DFT results

bare Cu(111) versus methylated amorphous SiO$_2$ (SiOCH model) with 2.8 Si-CH$_3$ per nm² and 1.4 OH per nm², initial uptake of bis(ethylcyclopentadienyl)ruthenium after the inhibitor trichloro(propyl)silane (100 Pa; a layer with a one-molecule gap in each cell wherever it stays), precursor pressure of 10 Pa by transition-state theory on optB88-vdW//r²SCAN+rVV10 (no better than guessing on published processes) (remark: r2SCAN+rVV10 missed its lab check on sticking probabilities; first steps on ideal surfaces, not a film's selectivity; one patch of a glass that a learned potential made; the limits are for a further step that takes 1 s or no time; the slab may have a lower form; this approach missed its lab check on selectivity; uptake on Cu(111) may be too high; uptake on SiOCH may be too high) → lower bound on log10(r$_{uptake}$ on Cu(111) / r$_{uptake}$ on SiOCH) at 150 °C 9.4, lower bound on log10(r$_{uptake}$ on Cu(111) / r$_{uptake}$ on SiOCH) at 250 °C 9.8, lower bound on log10(r$_{uptake}$ on Cu(111) / r$_{uptake}$ on SiOCH) at 350 °C 7.6, upper bound for the uptake rate on Cu(111) relative to that on SiOCH, as log10, at 150 °C 18.1, upper bound for the uptake rate on Cu(111) relative to that on SiOCH, as log10, at 250 °C 13.2, upper bound for the uptake rate on Cu(111) relative to that on SiOCH, as log10, at 350 °C 10.4